DFT results

Compound & Case & Method & Remark & Height above the adsorbate-free surface's top heavy atom [Å] \\
\hline
clean anatase TiO2(101) surface & F atom (in ClF2; bonded to Cl; F-Cl 1.73 Å) of reacted ClF3 (split into ClF2 (on O) and F (on Ti)), coverage 0.86 per nm² & r2SCAN+rVV10 & other products may be lower & 3.3 \\